Simulation summary

Within PBEsol+SOC, Fe3As2 [P-3m1] (in the unit cell of Ru3As2) (remark: doubtful) is found to have a net magnetic moment μ of 0.18 Bohr magnetons per atom. copper metasilicate [R-3] was studied in PBEsol+SOC, where its net magnetic moment μ equals 0.20 Bohr magnetons per atom.